## rhombohedral iron(III) fluoride
hybrid DFT (HSE06) results
remark: not the ground state; doubtful: two programs disagree under PBEsol
calculated band gap: 3.82 eV

## titanium tungsten silicide (TiW$_{5}$Si$_{4}$) in P4/mmm
r2SCAN+D3(BJ)-ATM results
calculated band gap: 0.00 eV

## intermetallic ZrFeRhGa in F$\bar{4}$3m, under an applied pressure of 12 GPa
DFT-PBEsol results
average DOS within approximately ±0.2 eV of the Fermi level: 0.140 states/eV per atom

## HfTiOS in P-3m1
r2SCAN+SOC results
volume per atom: 13.3 Å^3/atom